Calculated properties

Calculations on As2 Au1 Co1 (P$\bar{3}$m1, trigonal) ((10$\bar{1}$0)-plane biaxial strain: -1.5%) with PET-MAD-S 1.6 (machine-learned potential) (remark: doubtful: the cell's symmetry or starting geometry may have kept it from a lower structure) yield an E$_{strained}$ − E$_{unstrained}$ of -1.674 meV/atom.
Calculations on sphalerite-type cadmium telluride (under uniaxial strain of +1.2% in the [110] direction) with PET-OMat-S+D3(BJ) (machine-learned potential) yield an E$_{strained}$ − E$_{unstrained}$ of 0.436 meV/atom and a σ (uniaxial, tension positive) of 0.352 GPa.
Calculations on α-gallium oxide (R$\bar{3}$c, rhombohedral) (+2.4% equibiaxial strain in (0001), other strain components zero) with DFT-r2SCAN yield an E$_{strained}$ − E$_{unstrained}$ of 20.12 meV/atom and an average in-plane stress (σ$_{xx}$ + σ$_{yy}$)/2 (tensile > 0) of 13.02 GPa.
Calculations on Ba2LaCu3O7 (Pmmm) (+1% biaxial strain in the (001) plane) with DFT-PBEsol (remark: doubtful) yield an E$_{strained}$ − E$_{unstrained}$ of 1.883 meV/atom and an average in-plane stress (σ$_{xx}$ + σ$_{yy}$)/2 (tensile > 0) of 2.648 GPa.